DFT results

SrSnS$_{3}$ (Pnma) by r2SCAN meta-GGA => computed band-gap energy 1.1 eV
Lu$_{0.875}$Gd$_{0.125}$TaO$_{4}$ (P2/c), random alloy by HSE06 hybrid DFT => computed band-gap energy 5.8 eV
PbTe$_{0.886}$S$_{0.114}$ (Fm-3m), random alloy by HSE06 hybrid DFT => computed band-gap energy 1.1 eV
Y0.5Pr0.5VO3 (Pnma), random alloy by HSE06 hybrid DFT (remark: 4f levels left out) => computed band-gap energy 2.4 eV
ZrO$_{1.25}$S$_{0.75}$ (P2$_{1}$/c), random alloy by HSE06 hybrid DFT (remark: The cell didn't keep the structure that is given, since its atoms moved up to 1.4 Å from their sites, so its values are those of a distorted form) => computed band-gap energy 2.5 eV
ZnAl$_{0.5}$Ga$_{1.5}$O$_{4}$ (Fd-3m), random alloy by HSE06 hybrid DFT => computed band-gap energy 4.7 eV
ZnTe$_{0.889}$Se$_{0.111}$ (F-43m), random alloy by HSE06 hybrid DFT => computed band-gap energy 2.2 eV
GdAl0.25Ga0.75O3 (Pnma), random alloy by HSE06 hybrid DFT => computed band-gap energy 6.1 eV